First-principles data

## Al5GaN6 [P31m], uniaxially strained by -3% along [0001]
DFT (PBEsol) results
average strain perpendicular to the loading direction: 0.684 %

## Zr2Al3C4 [P63/mmc]
MACE-MPA-0 (machine-learned potential) results
formation energy from the elements: -0.5 eV atom⁻¹